DFT results

Task: estimate the r²SCAN+rVV10//rev-vdW-DF2 result for the decomposition of surface-bound CHCHC to surface-bound CCHC and H on Rh(111) with 4.0 coadsorbed CH$_3$C per nm² (1.01 nm² cell) (remark: the same calculation in rev-vdW-DF2 missed its lab check on clean surfaces' barriers; the slab's lower magnetic state isn't used).
Answer: activation barrier from the adsorbed reactant 0.68 eV, reverse activation barrier from the separately adsorbed products 0.66 eV and energy of the transition state less that on the clean surface, both relative to the gas 0.19 eV

Q: What does RPBE//rev-vdW-DF2 give for SiH$_2$Cl_ad → SiH$_2$_ad + Cl_ad on TiSi$_2$(021) (C49 phase, Si termination, axes b > c > a)?
A: The activation barrier from the adsorbed reactant is 0.81 eV.

Task: estimate the rev-vdW-DF2 result for CH$_3$OH* dissociation to CH$_2$OH* + H* on the RhAl(110) surface exposing both Al and Rh (remark: this method missed its lab check).
Answer: activation barrier from the adsorbed reactant 0.89 eV and energy of the transition state relative to the gas-phase reactant 0.19 eV

Q: What does RPBE//rev-vdW-DF2 give for the reaction CHCF* → CCF* + H* on Ir(111)?
A: The activation barrier from the adsorbed reactant is 1.53 eV and the energy of the transition state relative to the gas-phase reactant is -1.41 eV.

Task: estimate the optB88-vdW//rev-vdW-DF2 result for CH$_2$C* dissociation into CH$_2$* and C* on the N/Ti-terminated TiN(100) surface (remark: the same calculation in rev-vdW-DF2 missed its lab check; the surface itself rearranges; only an estimate, as no saddle converged; the top lies below the separated reactants or products).
Answer: activation barrier from the adsorbed reactant 1.70 eV

Q: What does r²SCAN+rVV10//rev-vdW-DF2 give for the dissociation of adsorbed EtCp into cyclo[C(CHCH$_3$)CHCHCHCH]* and H* on the Ru(10$\bar{1}$1) surface (remark: the same calculation in rev-vdW-DF2 missed its lab check; the top lies below the separated reactants or products)?
A: The activation barrier from the adsorbed reactant is -0.03 eV.

Task: estimate the optB88-vdW//rev-vdW-DF2 result for the elementary step CHC* → C2* + H* on the Ni-terminated (100) surface of δ-Ni$_2$Si (axes b < a < c) (remark: the same calculation in rev-vdW-DF2 missed its lab check).
Answer: activation barrier from the adsorbed reactant 0.99 eV

Task: estimate the optB88-vdW//rev-vdW-DF2 result for the decomposition of surface-bound NH$_3$ to surface-bound NH$_2$ and H on Mo(110) with 12.5 coadsorbed NH per nm² (1.12 nm² cell) (remark: the same calculation in rev-vdW-DF2 missed its lab check on clean surfaces' barriers).
Answer: activation barrier from the adsorbed reactant 1.08 eV, reverse activation barrier from the separately adsorbed products 1.49 eV, energy of the transition state relative to the gas-phase reactant 0.51 eV and energy of the transition state less that on the clean surface, both relative to the gas 0.81 eV

Q: What does rev-vdW-DF2 give for the fragmentation of surface-bound Mo(HCl)(NH)Cl$_2$ into surface-bound Mo(NH)Cl$_2$ and HCl on the (001) face of beta-Mo$_2$N terminated by molybdenum and nitrogen (remark: this method missed its lab check)?
A: The activation barrier from the adsorbed reactant is 0.27 eV.

Task: estimate the optB88-vdW//rev-vdW-DF2 result for H abstraction from adsorbed AlH$_2$(N(CH$_3$)$_3$), giving AlH(N(CH$_3$)$_3$)* + H*, on Al-terminated Al$_3$Ta(110) (remark: the same calculation in rev-vdW-DF2 missed its lab check; the saddle is mainly another motion than the bond's breaking; the top lies below the separated reactants or products).
Answer: activation barrier from the adsorbed reactant 0.47 eV

Q: What does optB88-vdW//rev-vdW-DF2 give for the decomposition of adsorbed CHNH$_2$ to adsorbed CHNH and adsorbed H on the silicon-terminated (10$\bar{1}$1) face of hexagonal MoSi$_2$ (remark: the same calculation in rev-vdW-DF2 missed its lab check)?
A: The activation barrier from the adsorbed reactant is 1.00 eV.

Q: What does RPBE//rev-vdW-DF2 give for the reaction Ru(dmbd)* → Ru(CH3C(CH2)C(CH2)CH2)* + H* on Al-terminated RuAl(100) (dmbd: 2,3-dimethylbutadiene) (remark: the barrier may be too low, as DFT didn't follow the whole path)?
A: The activation barrier from the adsorbed reactant is 0.97 eV.

Q: What does RPBE//rev-vdW-DF2 give for breakdown of SiCl$_2$CH$_3$ already adsorbed on copper (111) into CH$_3$* and SiCl$_2$*?
A: The activation barrier from the adsorbed reactant is 1.35 eV.

Task: estimate the optB88-vdW//rev-vdW-DF2 result for SiHI* dissociation to SiH* + I* on the NiSi(111) surface exposing both Ni and Si (remark: the same calculation in rev-vdW-DF2 missed its lab check).
Answer: activation barrier from the adsorbed reactant 0.41 eV

Task: estimate the r²SCAN+rVV10//rev-vdW-DF2 result for CH$_3$OH* dissociation to CH$_2$OH* + H* on the Al$_3$Sc(111) surface exposing both Al and Sc (remark: the same calculation in rev-vdW-DF2 missed its lab check).
Answer: activation barrier from the adsorbed reactant 1.57 eV and energy of the transition state relative to the gas-phase reactant 0.59 eV

Task: estimate the rev-vdW-DF2 result for CH$_2$NH$_2$* → CHNH$_2$* + H* on the Al-terminated θ-CuAl$_2$(001) surface (remark: this method missed its lab check).
Answer: activation barrier from the adsorbed reactant 1.45 eV